Computed values

Fe3Pt2Pd in P4/mmm was studied in MS-PBEl (remark: doubtful: it includes the strain energy of another functional's geometry), where its formation energy equals -0.27 eV/atom. Within HSE06 hybrid DFT, In-site Fe (Fe_In) in InVO4-V (1 in 4) is found to have a substitution energy of 0.00 eV. Within r2SCAN+D3(BJ), a neutral Hf vacancy defect (Vac_Hf) (next to 3 S and 3 Se) in Hf3Ta2S5Se5 in P3m1 (45-atom cell) is found to have a mean outward shift of the defect site's first shell of neighbours of 0.381 Å and a largest shift of a host atom of 0.838 Å. A neutral Sn antisite on the Ti site (Sn_Ti) in a sheet of SnTiO3 (30-atom cell) was studied in HISS, where its theoretical widest gap near the Fermi level equals 3.757 eV and its theoretical gap between filled and empty levels equals 3.757 eV. Within DFT (PBEsol), Mn2ZnAl in P4/mmm is found to have a density of states within about 0.4 eV of the Fermi level of 0.626 states/eV per atom, a spin polarisation near the Fermi level of -28.42 %, a shear modulus (Hill average) of 78.75 GPa, a Young's modulus (Hill average) of 197.5 GPa, an elastic constant C11 of 209.0 GPa and an elastic constant C12 of 89.03 GPa. TiIr2(100) surface in Cmmm (7.7 Å film) was studied in DFT-LDA, where its density of states within about 0.2 eV of the Fermi level equals 0.900 states/eV per atom. In6AlGa3P10 in Pm was studied in PBE0-1/3, where its theoretical band gap equals 2.76 eV. YNbN2 in Pnma was studied in vdW-DF3-opt2, where its theoretical band gap equals 0.00 eV. AgZn2Ga(11-20) surface in R3m (4.4 Å film) was studied in r2SCAN meta-GGA, where its density of states within about 0.2 eV of the Fermi level equals 0.345 states/eV per atom. Al-site Sn (Sn_Al) in InGa4AlSb6 in Pm (1 in 4) was studied in r2SCAN meta-GGA, where its lattice constant a equals 7.666 Å, its lattice constant b equals 4.418 Å, its lattice constant c equals 10.78 Å, its mean distance from the doped site to its 4 nearest neighbours equals 2.846 Å and its change in volume per atom equals 1.658 %. The (100) surface of RbLi2F3 in Immm (7.7 Å film) was studied in SevenNet-l3i5 (machine-learned potential), where its surface energy equals 0.37 J/m2. Within HISS, La substituting for Sr (site 2 of 2) in Sr3ScFe2O9 in P-3m1 (1 in 9) is found to have a net spin moment of the cell of 22 μB and a largest spin moment on one atom of 3.631 μB. Within r2SCAN+rVV10, Mn3Ni2(110) surface in P4/mmm (7.8 Å film) is found to have a work function of 4.45 eV. Within DFT (PBEsol), ordered MnGaAl0.5In0.5 in Amm2 is found to have a mean distance from In to its 10 nearest neighbours of 2.813 Å. PtNi4Cu4(110) surface in I4/mmm (10.7 Å film) was studied in HSE03, where its theoretical band gap equals 0.00 eV. Within HSE12s, a neutral P-on-Co antisite in BaCo2P2O8 in R-3 (52-atom cell) is found to have a theoretical gap between filled and empty levels of 2.450 eV, a net spin moment of the cell of 20 μB and a largest spin moment on one atom of 2.732 μB.